Simulation summary

RPBE//rev-vdW-DF2 gives C2 adsorbed on Ru/Si-terminated CsCl-type RuSi(110) precovered with 14.4 Si per nm² (0.97 nm² cell) (remark: the same calculation in rev-vdW-DF2 missed its lab check on clean surfaces) a ΔEf [CH4(g)/H2(g) reference] of 4.74 eV and an adsorption energy penalty vs. the clean surface (positive = weaker binding) of -0.19 eV.
HSE06 hybrid DFT gives vacant O site in amorphous SnO2 (site-averaged (17 sites, 3 Sn per O site), EF = CBM, vs ½O2) (remark: a learned potential made the glass; not checked against measurements; some of its traps are shallow in r2SCAN, and may ionise in a larger cell; at some sites another trap is over 1 eV lower) a defect formation energy, q = 0 of 3.26 eV.
HISS gives interstitially incorporated O close to where the SiO2 film meets the Si(001) substrate in model 2 (5.7 Å into the amorphous SiO2 from interface 2, bonded to 1 O + 1 Si at charge 0, bonded to 2 Si at charge -2, Fermi level at the VBM of Si, against O2 molecules) (remark: one site in one model; not checked against measurements) a formation energy (q = 0) of 1.58 eV, a formation energy (q = -1) of 2.77 eV and a formation energy (q = -2) of 3.48 eV.
rev-vdW-DF2 predicts that atomic H adsorbed on Al-terminated D023-ZrAl3(110) (remark: this method missed its lab check) has a formation energy with H2(g) as the reference state of -0.28 eV.
rev-vdW-DF2 predicts that H/NbSi2(10-12) (adatom, Si-terminated surface, preadsorbed N at 5.9 nm⁻²) (simulation cell of 1.53 nm² in the surface plane) (remark: this method missed its lab check on clean surfaces; the surface itself rearranges; the layer has a lower arrangement that the search missed) has a formation energy with H2(g) as the reference state of -0.43 eV and an adsorption energy penalty vs. the clean surface (positive = weaker binding) of 0.02 eV.
RPBE//rev-vdW-DF2 gives SiH2I on Si-terminated C54 TiSi2(111) with preadsorbed CH3CH(CH3)O (4.4 nm⁻²) (simulation cell of 1.36 nm² in the surface plane) (remark: the same calculation in rev-vdW-DF2 missed its lab check on clean surfaces; the surface itself rearranges; the layer rearranges into a higher form than its reference, and a lower one may exist; the layer has a lower arrangement that the search missed; the search may have missed a lower arrangement of the layer) a formation energy relative to SiH4(g), HI(g) and H2(g) of 1.00 eV and an adsorption energy penalty vs. the clean surface (positive = weaker binding) of 1.80 eV.
rev-vdW-DF2 gives SiF3* on Si-terminated ZrSi2(021) (c < a < b) (remark: this method missed its lab check) a formation energy relative to HF(g), SiH4(g) and H2(g) of -4.72 eV.
RPBE//rev-vdW-DF2 gives SiH3 adsorbed on Si-terminated TaSi2(10-12) precovered with 6.5 I per nm² (1.53 nm² cell) (remark: the same calculation in rev-vdW-DF2 missed its lab check on clean surfaces; the surface itself rearranges; the layer rearranges into a higher form than its reference, and a lower one may exist; an adsorbed state may be short-lived; the search may have missed a lower arrangement of the layer) a ΔEf [SiH4(g)/H2(g) reference] of 1.28 eV and an adsorption energy penalty vs. the clean surface (positive = weaker binding) of 1.65 eV.
HISS predicts that an interstitial C atom close to the interface between SiO2 and 4H-SiC(11-20) (2.5 Å into the amorphous SiO2 from interface 2, bonded to 2 O + 1 Si at charge +2, bonded to 2 O + 1 Si at charge -2, Fermi level at the VBM of 4H-SiC, against graphite) (remark: one site in one model; includes a wider rearrangement of the stack; not checked against measurements) has a formation energy (q = 0) of 3.22 eV.
rev-vdW-DF2 predicts that BOC(CH3)(CHC(CH3)(O))(ads) on Mo(111) (remark: this method missed its lab check) has a ΔE_form (ref. BH3(g), H2O(g), CH4(g), H2(g)) of 1.19 eV.
HSE06 hybrid DFT predicts that H_i near the interfaces of ZrO2 with a SiO2 interlayer on Si(001) (1.3 Å into the amorphous SiO2 from interface 1, the upper (001) face of Si against SiO2, bonded to 1 O at charge +1, bonded to 1 Si at charge -1, Fermi level at the VBM of Si, against H2 molecules) (remark: one site in one model; not converged with the cell's size; its depth differs with its charge; not checked against measurements) has a formation energy (q = -1) of 1.83 eV.
optB88-vdW//rev-vdW-DF2 gives C2H5 adsorbed on the Rh(111) surface precovered with 3.0 × 10^14 PF3/cm² (simulation cell of 1.01 nm² in the surface plane) (remark: the same calculation in rev-vdW-DF2 missed its lab check on clean surfaces) a ΔEf [CH4(g)/H2(g) reference] of 0.78 eV and an adsorption energy penalty vs. the clean surface (positive = weaker binding) of -0.12 eV.
HISS gives interstitial H near the interface of Al2O3 on Al0.25Ga0.75N(0001) (2.1 Å into the amorphous Al2O3 from interface 2, the N face, (000-1), of Al0.25Ga0.75N against Al2O3, bonded to 1 O at charge +1, bonded to 2 Al at charge -1, Fermi level at the VBM of Al0.25Ga0.75N, against H2 molecules) (remark: one site in one model; its depth differs with its charge; not checked against measurements) a formation energy (q = -1) of 4.30 eV.
HISS gives a substitutional chlorine impurity (Cl_O) in amorphous In-Ga-Zn-O of composition In:Ga:Zn = 4:1:1 (original O coordination: 1 Ga at 2.00 Å, 1 Zn at 2.07 Å, 2 In at 2.27 and 2.30 Å, electron chemical potential at the CBM, referred to half a molecule each of Cl2 and O2) (remark: a learned potential made the glass; not checked against measurements; one site in one model) a defect formation energy, q = +1 of 1.24 eV.
HISS predicts that H interstitial near the amorphous Al2O3/amorphous Si3N4 interface (2.4 Å from interface 2 in a-Si3N4, bonded to 1 N for q = +1 and to 1 Si for q = -1, EF at the VBM of a-Si3N4, relative to H2 molecules) (remark: one site in one model; not converged with the cell's size; not checked against measurements) has a formation energy (q = 0) of 1.25 eV and a formation energy (q = -1) of 2.28 eV.
r²SCAN+rVV10//rev-vdW-DF2 gives SiH2Cl adsorbed on Si-terminated CoSi2(111) precovered with 1.3 iPr-amd per nm² (1.49 nm² cell, iPr-amd: N,N'-diisopropylacetamidinate) (remark: the same calculation in rev-vdW-DF2 missed its lab check on clean surfaces) a formation energy relative to SiH4(g), HCl(g) and H2(g) of -2.03 eV.
rev-vdW-DF2 predicts that Al(acac)Cl adsorbed on Al/Cu-terminated η2-CuAl(001) (axes b < c < a) (acac: acetylacetonate) (remark: this method missed its lab check) has a formation energy (reference states: Al(s), CH4(g), H2O(g), HCl(g), H2(g)) of 0.25 eV.
HISS gives the V_O+H complex in a-GaSnO with Ga:Sn = 1:1 (averaged over sites, Fermi level at EC, chemical potentials from ½O2 and ½H2) (remark: a learned potential made the glass; not checked against measurements) a defect formation energy, q = +1 of 3.89 eV.
HISS gives a Si vacancy near the interface of HfO2/SiO2 on Si(110) (2.8 Å into the Si from interface 1, the upper (110) face of Si against SiO2, at a site bonded to 4 Si, Fermi level at the VBM of Si, against Si) (remark: one site in one model; includes a wider rearrangement of the stack; not converged with the cell's size; not checked against measurements) a formation energy (q = +2) of 2.69 eV.
optB88-vdW//rev-vdW-DF2 predicts that Al(CH2CHCH2)Cl(ads) on Ni2Al3(10-11) with Al termination (remark: the same calculation in rev-vdW-DF2 missed its lab check) has a formation energy relative to Al(s), CH4(g), HCl(g) and H2(g) of -0.11 eV.
RPBE//rev-vdW-DF2 gives atomic O adsorbed on Si-terminated Mo3Si(110) precovered with 14.8 Si per nm² (1.35 nm² cell) (remark: the same calculation in rev-vdW-DF2 missed its lab check on clean surfaces; the surface itself rearranges; the layer has a lower arrangement that the search missed) a ΔEf [H2O(g)/H2(g) reference] of -1.21 eV and an adsorption energy penalty vs. the clean surface (positive = weaker binding) of -0.96 eV.
HSE06 (relaxed in HSE06) predicts that one added water molecule, intact or split into two hydroxyls, in amorphous In-Ga oxide (In:Ga = 1:5) (averaged over sites lining voids, EF at EC, relative to water in the gas phase) (remark: a learned potential made the glass; not checked against measurements, and a related check on crystals missed; without dispersion) has a ΔEf, charge 0, two hydroxyls of -0.69 eV and an energy of formation, q = 0, as an intact molecule of -0.31 eV.
RPBE//rev-vdW-DF2 gives CH2 adsorbed on Si-terminated NiSi2(111) precovered with 5.2 CH3 per nm² (1.15 nm² cell) (remark: the same calculation in rev-vdW-DF2 missed its lab check on clean surfaces) a ΔEf [CH4(g)/H2(g) reference] of 1.68 eV and an adsorption energy penalty vs. the clean surface (positive = weaker binding) of 0.23 eV.
r2SCAN meta-GGA predicts that substitutional nitrogen (N_O) near the interface in an amorphous Al2O3-on-In3GaZn2O8 stack, both layers amorphous (6.9 Å into the amorphous In3GaZn2O8 from interface 1, at a site bonded to 1 Ga + 1 In + 2 Zn, Fermi level at the VBM of amorphous In3GaZn2O8, against N2 molecules and O2 molecules) (remark: one site in one model; includes a wider rearrangement of the stack; not converged with the cell's size; not checked against measurements) has a formation energy (q = +5) of 0.36 eV, a formation energy (q = +3) of 1.63 eV, a formation energy (q = +2) of 2.57 eV and a formation energy (q = +1) of 3.62 eV.
r2SCAN meta-GGA gives interstitial H near the interface of Al2O3 on In-terminated InAs(001) (0.1 Å into the amorphous Al2O3 from interface 2, the lower cation-terminated (001) face of InAs against Al2O3, bonded to 1 O at charge +1, bonded to 1 O at charge -1, Fermi level at the VBM of InAs, against H2 molecules) (remark: one site in one model; includes a wider rearrangement of the stack; an unsure charge correction; not checked against measurements) a formation energy (q = +1) of -1.01 eV.
optB88-vdW//rev-vdW-DF2 gives RhCl(CO) adsorbate on RhSi(011) in the MnP structure type (axis setting b < a < c), Si-terminated and precovered with 15.2 Si atoms per nm² (simulation cell of 1.58 nm² in the surface plane) (remark: the same calculation in rev-vdW-DF2 missed its lab check on clean surfaces; an adsorbed state may be short-lived) a formation energy (reference states: Rh(s), CH4(g), H2O(g), HCl(g), H2(g)) of -0.32 eV.
HSE06 (relaxed in HSE06) gives interstitial chlorine in amorphous indium gallium zinc oxide (In:Ga:Zn = 1:3:6) (where at net charge -1 it sits as a chloride ion forming a 2.55 Å Cl–In bond plus 2.58 Å and 2.64 Å Cl–Zn bonds, electron chemical potential at the CBM, referred to (1/2)Cl2) (remark: a learned potential made the glass; not checked against measurements; one site in one model) a defect formation energy, q = -1 of -1.45 eV.
DD-PBE0 predicts that O interstitial defect in amorphous Ga2O3 (where, in charge state 0, a peroxide bond joins an O with 1.97 and 1.98 Å bonds to Ga and an O with 1.94 and 1.95 Å bonds to Ga, EF at the conduction band bottom, referenced to half the energy of O2) (remark: a learned potential made the glass; not checked against measurements, and a related check on crystals missed; one site in one model; includes a lasting rearrangement of the glass) has a defect formation energy, q = -2 of -3.44 eV.
optB88-vdW//rev-vdW-DF2 predicts that CH3CCHCCH2 on the θ-CuAl2(101) surface terminated by Al and Cu (remark: the same calculation in rev-vdW-DF2 missed its lab check) has a ΔEf [CH4(g)/H2(g) reference] of 5.14 eV.
HISS gives Hf substituting for Si near the interface of orthorhombic-phase Hf0.5Zr0.5O2(100) on amorphous SiO2 (1.0 Å into the amorphous SiO2 from interface 2, at a site bonded to 5 O, Fermi level at the VBM of orthorhombic Hf0.5Zr0.5O2, against hcp Hf and Si) (remark: one site in one model; a hybrid's energy for a metal is a doubtful reference; not checked against measurements) a formation energy (q = +2) of -6.37 eV, a formation energy (q = +1) of -3.77 eV and a formation energy (q = 0) of -1.87 eV.
HISS gives the molecular O2 interstitial defect in amorphous InZnO (In/Zn = 1/1) (at a site beside a void where it rests at charge 0 as a triplet O2 molecule, with O bonded to Zn at 2.30 Å, In at 2.46 Å, and O bonded to Zn at 2.47 Å, Fermi level at the conduction band minimum, against O2 gas) (remark: a learned potential made the glass; not checked against measurements, and a related check on crystals missed; without dispersion; one site in one model) a defect formation energy, q = -1 of 0.85 eV.
HSE06 (relaxed in HSE06) predicts that oxygen interstitial (O_i) in amorphous Ga-Zn oxide with Ga:Zn = 5:1 (relative to (1/2)O2 with EF at the CB minimum, site whose relaxed q = 0 state is a peroxy group, bonds in Å: first O to Ga 1.98 and Zn 2.02, second O to Ga 1.89 and Zn 2.06) (remark: a learned potential made the glass; not checked against measurements, and a related check on crystals missed; one site in one model; includes a lasting rearrangement of the glass) has a defect formation energy, q = 0 of 0.90 eV.